Simulation summary

At the r2SCAN meta-GGA level, YUS2 [R-3m, rhombohedral] shows a maximum local moment m_max of 2.44 μ_B, a saturation magnetisation μ_0M_s of 0.40 T, an absolute value of the spin polarization at EF of 24 % and an energy of the lowest non-ferromagnetic order relative to the ferromagnetic state of 9 meV per magnetic atom.